First-principles data

crystal  space group  theory  a [Å]  lattice parameter b [Å]  c [Å]  theoretical density [g/cm³]  ⟨d<sub>NN</sub>⟩ [Å]  cell angle beta (conventional cell) [degrees]
Sb<sub>4</sub>Se<sub>4</sub>TeS  P2/m  r2SCAN+D3(BJ)  6.971  4.043  10.01  5.811  2.814  102.8